HISS run on triclinic BeZnPb2Sb3P [P1] finished: computed band gap = 0.00 eV
HSE06 run on Hf2Si [I4/mcm], -1.2% biaxial strain in the (001) plane finished: computed band gap = 0.00 eV
OFR2 run on cubic CaZrO3 [Pm-3m] finished: computed band gap = 3.43 eV
HSE06 run on Heusler TaRu2Al [Fm-3m] (remark: doubtful) finished: computed band gap = 0.44 eV
HSE06 run on tetragonal Zr3Pt4Sb4 [I-42m] finished: computed band gap = 1.42 eV
DSH+SOC run on TlAsF4 [C2] finished: computed band gap = 7.48 eV
TASK run on tetragonal Ga4Al2P3As3 [P-4m2], +4.5% [100] uniaxial strain finished: computed band gap = 1.86 eV
PBEsol run on cubic Ni7Ag [Fm-3m], keeping the Pd7Ag lattice finished: computed band gap = 0.00 eV
LDA run on rhombohedral S [R-3], at 0.5 GPa finished: computed band gap = 1.67 eV; vs experiment: S (Fddd) at ambient pressure: band gap = 2.5 eV
PBEsol+D3 run on monoclinic Ga2O3, (010) biaxial strain, ε = +3% finished: computed band gap = 1.70 eV; vs experiment: unstrained Ga2O3 (β, C2/m): band gap = 4.6 eV
HSE03 run on orthorhombic Hf2AlSi2 [Immm], (010) biaxial strain, ε = -0.8% finished: computed band gap = 0.00 eV
PBEsol+SOC run on cubic HfFe4Pd [F-43m], +6.75% shear deformation between [110] and [001] finished: computed band gap = 0.00 eV
HSE06 run on rhombohedral ordered BiAsS0.5Te2.5 [R3m] finished: computed band gap = 0.69 eV
HSE06 run on tetragonal BaSrBiF [P4/nmm], keeping the BaCaBiF lattice finished: computed band gap = 1.17 eV
AM05 run on trigonal HfNbN2 [P-3m1] finished: computed band gap = 0.00 eV
B1WC run on rhombohedral PbBi2SnO6 [R3] finished: computed band gap = 3.22 eV